Calculated properties

SnHfS2Te2 (Pm) by optB88-vdW => formation enthalpy -0.79 eV/atom
Hf4Al3C6 (P63/mmc) by GGA-PBEsol => formation enthalpy -0.70 eV/atom
MoWSi4 (No. 65) by PET-OMAD-S (machine-learned potential) => formation enthalpy -0.52 eV/atom
K2BrCl (P4/mmm) by r2SCAN+rVV10 (remark: doubtful: it includes the strain energy of another functional's geometry) => formation enthalpy -2.16 eV/atom
CdHgSSe (No. 156) by WC => formation enthalpy -0.42 eV/atom
BiSbSeTe2, sheet by LAK => formation enthalpy -0.16 eV/atom
D023 TiAl3 (I4/mmm) by GGA-PBEsol (remark: doubtful: it includes the strain energy of another functional's geometry) => formation enthalpy -0.41 eV/atom; vs measured: TiAl3 (DO22, I4/mmm): formation enthalpy -146.4 kJ/mol (298 K)
InBeP (P4/nmm) by r²SCAN (remark: doubtful: it includes the strain energy of another functional's geometry) => formation enthalpy -0.14 eV/atom
MnFeCo6 (P4/mmm) by GGA-PBEsol => formation enthalpy 0.07 eV/atom
GaAl3O6 (No. 146) by MACE-MPA-0 (machine-learned potential) => formation enthalpy -2.87 eV/atom
Al10ReTa (No. 149) by DFT-LDA => formation enthalpy -0.23 eV/atom
Si5C3Ge2 (R3m) by TPSS (remark: doubtful: it includes the strain energy of another functional's geometry) => formation enthalpy 0.06 eV/atom
PdPtSi (P-62m) by r2SCAN+rVV10 (remark: doubtful: it includes the strain energy of another functional's geometry) => formation enthalpy -0.74 eV/atom
Y2InP3 (P-6m2) by WC (remark: doubtful: it includes the strain energy of another functional's geometry) => formation enthalpy -0.96 eV/atom
Ga5AlN3Sb3 (R3) by GGA-PBEsol => formation enthalpy 0.10 eV/atom
Sn2NiCu (No. 164) by revTPSS (remark: doubtful: it includes the strain energy of another functional's geometry) => formation enthalpy -0.20 eV/atom
MgSiP2O8 (No. 38) by MACE-MPA-0+D3(BJ) (machine-learned potential) => formation enthalpy -2.50 eV/atom
Nb2Sr3S7 (No. 12) by r²SCAN (remark: doubtful: it includes the strain energy of another functional's geometry) => formation enthalpy -1.73 eV/atom
YScN2 (No. 123) by GGA-PBEsol => formation enthalpy -1.87 eV/atom
GaIn2Cu3Se6 (No. 115) by GGA-PBE (remark: doubtful: it includes the strain energy of another functional's geometry) => formation enthalpy -0.43 eV/atom
NbZr2CN2 (Immm) by r²SCAN (remark: doubtful: it includes the strain energy of another functional's geometry) => formation enthalpy -1.47 eV/atom
Ti3SrBa2O9 (No. 38) by GGA-PBEsol => formation enthalpy -3.27 eV/atom
NiCoSi2 (No. 123) by GGA-PBE (remark: doubtful: it includes the strain energy of another functional's geometry) => formation enthalpy -0.32 eV/atom
MoTaN2 (No. 166) by r²SCAN (remark: doubtful: it includes the strain energy of another functional's geometry) => formation enthalpy -0.55 eV/atom
V3Li2O7 (No. 69) by PBE+U => formation enthalpy -2.43 eV/atom
zinc tin nitride (No. 166) by GGA-PBEsol => formation enthalpy 0.16 eV/atom
Ti2SiC (P-6m2) by rev-vdW-DF2 (remark: doubtful: it includes the strain energy of another functional's geometry) => formation enthalpy -0.55 eV/atom
tantala (No. 65) by DFT-LDA (remark: doubtful: it includes the strain energy of another functional's geometry) => formation enthalpy -3.17 eV/atom; vs measured: Ta2O5 (phase not stated): formation enthalpy -486 kcal/mol, or -3.011 eV/atom (298 K)
Hf2Ta2CN3 (No. 187) by GGA-PBE => formation enthalpy -1.16 eV/atom
SnO2 (P3221) by GGA-PBE => formation enthalpy -1.31 eV/atom; vs measured: SnO2 (tetragonal, P42/mnm): formation enthalpy -580.7 kJ/mol (298 K)
Ta3Ge2Si4 (No. 5) by PET-OMat-S (machine-learned potential) => formation enthalpy -0.37 eV/atom
Ti5CN4 (No. 87) by AM05 (remark: doubtful: it includes the strain energy of another functional's geometry) => formation enthalpy -1.85 eV/atom